* LuIr3B2 (space group No. 191): RPBE + Boltzmann transport (remark: the same calculation in r2SCAN missed its lab check; the phonons aren't converged; the lattice has imaginary phonons at 295 K in one or more functionals; the mean free path is too short for Boltzmann transport to be reliable) phonon-limited resistivity at 373 K (along a) 148 μΩ cm, phonon-limited resistivity at 373 K (along c) 36.0 μΩ cm, phonon-limited resistivity at 373 K (averaged over directions) 72.6 μΩ cm
* CaCu5-type LaCu5: r2SCAN + Boltzmann transport (remark: this method missed its lab check; the phonons aren't converged) phonon-limited resistivity at 373 K (along a) 41.7 μΩ cm, phonon-limited resistivity at 373 K (along c) 18.8 μΩ cm, phonon-limited resistivity at 373 K (averaged over directions) 29.7 μΩ cm
* ThCr2Si2-type YIr2Si2: r2SCAN + Boltzmann transport (remark: this method missed its lab check) phonon-limited resistivity at 373 K (along a) 31.8 μΩ cm, phonon-limited resistivity at 373 K (along c) 14.2 μΩ cm, phonon-limited resistivity at 373 K (averaged over directions) 22.5 μΩ cm
* Ta2N (ditantalum nitride) (space group No. 164): RPBE + Boltzmann transport (remark: the same calculation in r2SCAN missed its lab check) phonon-limited resistivity at 373 K (along a) 27.6 μΩ cm, phonon-limited resistivity at 373 K (along c) 16.5 μΩ cm, phonon-limited resistivity at 373 K (averaged over directions) 22.6 μΩ cm
* hexagonal Laves phase LuOs2: RPBE + Boltzmann transport (remark: the same calculation in r2SCAN missed its lab check; the mean free path is too short for Boltzmann transport to be reliable) phonon-limited resistivity at 373 K (along a) 144 μΩ cm, phonon-limited resistivity at 373 K (along c) 57.4 μΩ cm, phonon-limited resistivity at 373 K (averaged over directions) 96.0 μΩ cm
* YNi2Si2 (space group No. 139): RPBE + Boltzmann transport (remark: the same calculation in r2SCAN missed its lab check) phonon-limited resistivity at 373 K (along a) 28.0 μΩ cm, phonon-limited resistivity at 373 K (along c) 15.3 μΩ cm, phonon-limited resistivity at 373 K (averaged over directions) 21.9 μΩ cm
* YPd (space group Cmcm): RPBE + Boltzmann transport (remark: the same calculation in r2SCAN missed its lab check) phonon-limited resistivity at 373 K (along a) 19.3 μΩ cm, phonon-limited resistivity at 373 K (along b) 31.5 μΩ cm, phonon-limited resistivity at 373 K (along c) 13.1 μΩ cm, phonon-limited resistivity at 373 K (averaged over directions) 18.8 μΩ cm
* hcp calcium (space group No. 194): PBEsol + Boltzmann transport phonon-limited resistivity at 373 K (along a) 11.5 μΩ cm, phonon-limited resistivity at 373 K (along c) 9.50 μΩ cm, phonon-limited resistivity at 373 K (averaged over directions) 10.8 μΩ cm